Computed values

formula	symmetry	method	result	measured
AuCsI2Cl	I4/mmm	HSE06	calculated minimum vertical gap between the valence and conduction bands 0.85 eV; calculated SOC-corrected band gap 0.74 eV	-
Zn4TeSe3	R3m	HSE06	calculated minimum vertical gap between the valence and conduction bands 1.51 eV; calculated SOC-corrected band gap 1.21 eV	-
paramontroseite VO2	Pnma	HSE06	calculated minimum vertical gap between the valence and conduction bands 2.63 eV; density 4.30 g/cc; E_hull (compound itself excluded from the hull) 48 meV/atom	density = 4 g/cm³ (paramontroseite, orthorhombic)
Bi2CaTe4	R-3m	HSE06	calculated minimum vertical gap between the valence and conduction bands 1.24 eV; calculated SOC-corrected band gap 0.13 eV	-